Formula	Space group	System	Functional	Result
SrN6	P21/m	using the BaN6 cell parameters	PBEsol	modulus of rigidity (Hill average) 10.29 GPa; E_Hill 25.84 GPa; isotropic Poisson ratio (VRH) 0.256; polycrystalline longitudinal sound velocity 3.486 km/s; transverse elastic wave velocity in the polycrystal 1.996 km/s
BaPt	P63/mmc	-	PET-OMat-S (machine-learned potential)	modulus of rigidity (Hill average) 10.56 GPa; E_Hill 29.27 GPa; elastic constant C11 60.51 GPa; elastic constant C12 31.64 GPa; elastic constant C13 32.96 GPa; elastic constant C33 68.69 GPa